Simulation summary

r2SCAN+rVV10 predicts that the reaction Mg-O + HF → Mg-F + H-O of one molecule with one Mg-O bond in amorphous MgAl2O4 (at one 2.12 Å bond picked for a low product, with the attacked Mg bonded to 5 O, and the leaving O to 1 Al and 3 Mg at angles of 83°, 88° and 128° to the bond, in the product) (remark: a learned potential made the glass; other bonds change too; the molecule falls apart with no barrier; the attacked bond doesn't fully break) has a Bader charge of the attacked Mg of 1.70 e, a Bader charge of the leaving O of -1.50 e, a Bader charge of the molecule's F of -0.90 e and a Bader charge of the transferred H of 0.63 e.